Computed values

Crystal & System & Functional & Remark & log10(reaction probability per collision from the gas) at 300 °C, site blocking by the layer ignored \\
\hline
the reaction Mo((CH3)3CN)2(N(CH3)2)2* → Mo((CH3)3CN)2(CH3NCH2)(N(CH3)2)* + H* on Mo(110) precovered with 2.3 (CH3)3CN per nm² & 1.75 nm² cell & harmonic transition-state theory on RPBE//rev-vdW-DF2 & may be too fast, as any rise to the separated fragments isn't counted & -52.0 \\
the reaction Ru(cymene)(chd)* → Ru(cyclo[C(CH(CH3)2)CHCHC(CH2)CHCH])(chd)* + H* on Ru(0001) precovered with 10.1 H per nm² & 1.59 nm² cell, chd: 1,3-cyclohexadiene, cymene: p-cymene & harmonic transition-state theory on optB88-vdW//rev-vdW-DF2 & the same calculation in rev-vdW-DF2 missed its lab check on clean surfaces' barriers; the search may have missed a lower arrangement of the layer; any barrier to entering the layer is left out; may be too fast, as any rise to the separated fragments isn't counted & 0.0 \\